gaseous Zn(allyl)Cl, name: (allyl)chlorozinc by ωB97M-V without VV10//ωB97X-D3(BJ) (remark: not checked against measurements) -> orientationally averaged static electronic polarizability 11.7 Å³
gaseous ZrI2, name: zirconium diiodide by ωB97M-V without VV10//ωB97X-D3(BJ) (remark: not checked against measurements) -> orientationally averaged static electronic polarizability 19.2 Å³
gaseous OCH2CF3, name: 2,2,2-trifluoroethoxyl radical by ωB97M-V without VV10//ωB97X-D3(BJ) (remark: not checked against measurements) -> orientationally averaged static electronic polarizability 5.00 Å³
gaseous SbI3, name: antimony triiodide by ωB97M-V without VV10//ωB97X-D3(BJ) (remark: not checked against measurements) -> orientationally averaged static electronic polarizability 22.6 Å³
gaseous TaF3Cl, name: chlorotrifluorotantalum by ωB97M-V without VV10//ωB97X-D3(BJ) (remark: not checked against measurements) -> orientationally averaged static electronic polarizability 8.06 Å³
gaseous CrS, name: chromium monosulfide by ωB97M-V without VV10//ωB97X-D3(BJ) (remark: not checked against measurements; spin-contaminated) -> orientationally averaged static electronic polarizability 11.0 Å³
gaseous AlH(NEt2), name: (diethylamido)hydridoaluminium by ωB97M-V without VV10//ωB97X-D3(BJ) (remark: not checked against measurements) -> orientationally averaged static electronic polarizability 14.7 Å³
gaseous FCO, name: fluoroformyl radical by ωB97M-V without VV10//ωB97X-D3(BJ) (remark: not checked against measurements) -> orientationally averaged static electronic polarizability 2.64 Å³